Computed values

trigonal ordered Cd0.5Hg0.5S0.25Se0.75 (P3m1), neutral Se vacancy (VSe) (site 2 of 3), 32-atom cell, chemical potentials of the pure elements / vdW-DF2 (remark: doubtful: it includes the strain energy of another functional's geometry) / E_form: 1.9 eV
CdHg3ZnS5 (Cm), neutral Hg-on-S antisite (site 1 of 5), 30-atom cell, from the pure elements / PET-OMat-S+D3(BJ) (machine-learned potential) / E_form: 3.4 eV
hexagonal La-Co-Zn compound La6CoZn2 (P-62m), neutral Co interstitial (Co_i), 27-atom cell, chemical potentials of the pure elements / r2SCAN / E_form: 0.2 eV
tetragonal AuAlS2 (gold aluminum sulfide) (P4_2/m), neutral S vacancy (VS), 32-atom cell, chemical potentials of the pure elements / PET-OMat-S+D3(BJ) (machine-learned potential) / E_form: 2.1 eV
tetragonal Sc-Fe-Al compound ScFe4Al8 (I4/mmm), neutral Sc antisite on the Fe site (ScFe), 26-atom cell, chemical potentials of the pure elements / SCAN+rVV10 (remark: doubtful: it includes the strain energy of another functional's geometry) / E_form: 2.2 eV
Sn3GeSi10 (Cm), neutral Si vacancy (site 6 of 10), 42-atom cell, from the pure elements / HSE06 (remark: doubtful: it includes the strain energy of another functional's geometry) / E_form: 2.6 eV
cubic rhodium trifluoride (RhF3) (Fd-3m), neutral Rh vacancy (VRh), 32-atom simulation cell, F-rich chemical potentials / SevenNet-l3i5 (machine-learned potential) / E_form: -3.3 eV
Y6ScAlN8 (P2/m), neutral N vacancy (site 1 of 4), 32-atom cell, from the pure elements / SOGGA (remark: doubtful: it includes the strain energy of another functional's geometry) / E_form: 2.7 eV